orthorhombic C3Si2Ti in Cmc21 was studied in PET-OMat-S (machine-learned potential) (remark: without LO-TO splitting), where its top optical phonon equals 860 cm⁻¹. Within PET-OMat-S (machine-learned potential), monoclinic Ag2PtTi in P21/m (remark: without LO-TO splitting) is found to have a top optical phonon of 229 cm⁻¹.